Calculated properties

formula	space group	method	result
Hf-Bi compound Hf₂Bi	I4/mmm	DFT-PBE	mass per unit volume 12.97 g cm⁻³; signed distance to the hull of all other phases (positive above) 83 meV atom⁻¹; cohesive energy of the solid 5.20 eV per atom; DOS at the Fermi level 0.87 per eV per atom
SrNiO₃ (strontium nickelate)	P6₃mc	DFT-PBE	net magnetic moment μ 0.0 μ_B/atom
BaMgSi (barium magnesium silicide)	P6₃/mmc	DFT (r2SCAN)	calculated min. direct gap 0.36 eV
La₂IrSi (lanthanum iridium silicide)	Amm2	DFT (r2SCAN)	mass per unit volume 8.18 g cm⁻³; cohesive energy of the solid 5.74 eV per atom; DOS at the Fermi level 0.85 per eV per atom